DFT results

[r2SCAN+rVV10] TlGa3(BO3)4 (P2/c): G-modulus = 87 GPa, E = 228 GPa
[r²SCAN] monoclinic CsSi21As3 (No. 6): bulk modulus B0 = 48 GPa
[r2SCAN+rVV10] triclinic Sm4(HO2)(SeO3)4(OH)3·4H2O (No. 1): V/N = 11.0 Å3/atom
[HSE] monoclinic Cu6PtO8 (No. 10): V/N = 12.4 Å3/atom
[r²SCAN] (11-2)-oriented monoclinic Ba2Ca3Si2N6 surface (No. 15): E_surf = 1.02 J m⁻²
[r2SCAN+rVV10] trigonal GaAlSe2S (No. 164): net spin moment = 0.00 μB per atom
[HSE06+D3] rhombohedral NbW2S5Cl (No. 160): calculated direct band gap = 1.57 eV, calculated SOC-corrected band gap = 0.91 eV, mass density = 7.03 g/cm3, energy above the lowest-energy combination of other phases = 32 meV atom⁻¹
[r²SCAN] tetragonal MgNi (No. 129): V/N = 15.0 Å3/atom